We ran PBE+D2 on the (001) facet of B20 CoSi (P2₁3) (8.8-Å-thick slab) and found that its vacuum work function is 4.52 eV. Measurements on CoSi (P213) find a work function of 4.87 eV (polycrystal). When a neutral Se vacancy in rock-salt PbSe (Fm-3m) (32-atom cell, Pb-rich) is calculated with SevenNet-l3i5 (machine-learned potential), the ΔE_f is 0.82 eV.